DFT results

Crystal & Symmetry & Case & Method & Remark & Result \\
\hline
HfO2/Si(001) & - & Si atom (bonded to 1 O at 1.60 Å, 1 F at 1.67 Å and 2 Si at 2.33 to 2.36 Å; bonded to the added F; 0.5 Å into the Si from the interface) at an O vacancy with added F (charge +1; 0.5 Å into the amorphous HfO2 from the interface) in a stack & HSE06 ΔSCF & atoms' shifts narrowly missed their lab check; one small model of the interface; the frozen core made Si's shifts 12% too large in test molecules & core-level Si 2p binding-energy shift (relative to the mean line inside the Si without the defect) 2.13 eV \\
single Ta adatom on bare CoSi2(111), ending in a Si-Co-Si trilayer & - & - & rev-vdW-DF2 & the same calculation in r2SCAN+rVV10 missed its lab check on barriers & hopping diffusion barrier in the easiest direction 2.236 eV \\
GaN(0001) surface with 3/4 of the topmost Ga atoms terminated by OH and the remaining 1/4 by H2O & - & C atom (in C2H6Al; bonded to 3 H and Al; one of 2 alike) of the adsorbed product of the step O-H* + AlMe3 → O-AlMe2* + CH4, coverage 0.95 per nm² & r2SCAN ΔSCF on r2SCAN+rVV10 geometries & its lab check passed, but had no case like this; the slab has an unscreened polarization field; the surface is metastable, as it has a lower form; the slab's own field lowers the top's lines by roughly 0.2 eV against the substrate's; the product may have lower forms & core-level C 1s binding energy (from the vacuum level of the adsorbate-free surface, calibrated to one measured line) 287.89 eV \\
ScAl & #221 & substrate-free layer, 4.06 nm thick, parallel to the (110) plane, 17 atomic layers & r²SCAN & this method missed its lab check on elements' work functions & work function 3.69 eV \\
Si-terminated hexagonal MoSi2(10-11) with adsorbed PH3 & - & - & rev-vdW-DF2 & - & shortest bond from adsorbate P to surface Mo 2.48 Å; longest P-H bond length within the adsorbate 1.44 Å \\
AlN (P63mc) with Sn on 2.78% of the Al sites (1.3×10²¹ cm⁻³) & - & periodic array of neutral dopants, at the undoped r2SCAN lattice, site symmetry 3m & r²SCAN & not checked against measurements & mean nearest-neighbor distance of Sn 2.147 Å; shortest nearest-neighbor distance of Sn 2.111 Å; longest nearest-neighbor distance of Sn 2.253 Å; displacement of Sn from the lattice site 0.06 Å; magnetic moment per dopant 1 μB; mean nearest-neighbor distance of the replaced atom in the undoped host 1.891 Å \\
cubic gallium(III) phosphide & - & Va_P defect, net spin 0 μB at charge +3 and 1 μB at charge +2 & DD-r2SCAN & one charge is never the lowest (negative U) & transition level above valence band (+3/+2) 0.24 eV; transition level below conduction band (+3/+2) 2.11 eV \\
AlSb & F-43m & S on Sb's site, charge +1 & r²SCAN & - & on-site force constant of S (in any direction) 5.2 eV/Å² \\
diamond(111), with one H on each top C atom & - & etch step (*C)3CH + OH(g) → (*C)3C• + H2O(g) (OH• taking H), 0.88 nm² cell & RPBE//r2SCAN+rVV10 & r2SCAN+rVV10 missed its lab check on barriers; no saddle was found; semilocal DFT tends to lower or remove radicals' barriers & overall barrier (largest rise from any state to a later one, desorption included) 0.06 eV \\
hexagonal La2O3 & P-3m1 & C on La's site, charge +1, at a 4-fold site of O, 4-fold site of O and a 4-fold site of O, C1 symmetry, local vibrational mode: the highest of 6 & HSE06 at r2SCAN's lattice & its lab check passed, but had no case like this; the structure may be metastable in r2SCAN & harmonic wavenumber 1407 cm-1 \\
substitutional Si–V_Rh pair diffusion along the Σ3 (111)[1-10] symmetric tilt grain boundary in CsCl-type RhAl & - & - & RPBE & not checked against measurements & segregation energy from the same defect in bulk RhAl (negative if bound) -2.57 eV \\
wurtzite aluminum nitride & #186 & Va_Al-Zn_Al pair, in its lowest form at each charge & HSE06 & the pair may not be bound; not checked against measurements & relaxation volume (charge -2, Fermi level at the valence band top) 8.9 Å³; relaxation volume (charge -2, Fermi level at the conduction band bottom) -5.1 Å³; slope of the formation energy with tensile biaxial strain in the (001) plane (charge -2, Fermi level at the valence band top) -423 meV/%; slope of the formation energy with tensile strain under uniaxial stress along [100] (charge -2, Fermi level at the valence band top, minimum over orientations) -171 meV/%; slope of the formation energy with tensile strain under uniaxial stress along [100] (charge -2, Fermi level at the valence band top, maximum over orientations) -140 meV/% \\
(2×2)-O_hcp/Ru(0001) at θ_O = 0.25 & - & surface Ru atom (bonded to 9 Ru, and to Br and Ti of the adsorbate; 1.2 Å below the adsorbate-free surface's top heavy atom; one of 2 alike) beside reacted TiBr4 (split into Br3Ti (on O and Ru) and Br (on Ru)), coverage 0.99 per nm² & r2SCAN on r2SCAN+rVV10 geometries & other products may be lower & Bader charge of Ru (ground state) 0.05 e; Bader charge of Ru (with the core hole, counting its charge) -0.23 e \\
6-cation-layer free-standing (10-10) slab of hexagonal wurtzite AlN (P63mc) & - & 3×2 cell, bare, doped with 1 In for Al per 92 Å² cell, dopants in the second cation layer & one-shot HSE06 on r2SCAN+rVV10 orbitals and geometries & not checked against measurements & solution energy (taking up wurtzite InN and giving off wurtzite AlN) 0.502 eV per In \\
amorphous In-Zn oxide (In:Zn = 5:1) & - & O atom (bonded to 4 In; 2.95 Å from the defect) at an O vacancy (charge 0; the missing O was bonded to 3 In; nearest metals In at 1.8 Å, In at 1.9 Å, In at 2.2 Å, Zn at 3.4 Å and Zn at 3.5 Å) & r²SCAN & not checked against measurements; a learned potential made the glass; it may ionize in a larger cell; includes a lasting rearrangement of the glass; with the core hole its sign may differ & initial-state O 1s binding-energy shift (relative to its element's mean in the defect-free film) 0.14 eV; initial-state O 1s binding-energy shift (relative to the same atom without the defect) 0.25 eV \\
monolayer HfS2 on a polar monolayer of CuInP2Se6 & - & √3×√3 on 1×1 cells, rotated by 30°, the polar layer strained to fit, the polar layer's dipole towards HfS2, which lies on its side with the Cu & rev-vdW-DF2 with spin-orbit coupling & not checked against measurements; rough, as the gap is nearly or fully closed & valence band offset (HfS2's edge minus the polar layer's) -1.051 eV; valence band edge of HfS2 relative to the vacuum below the polar layer -6.628 eV; conduction band offset (HfS2's edge minus the polar layer's) -0.891 eV; conduction band edge of HfS2 relative to the vacuum below the polar layer -5.515 eV \\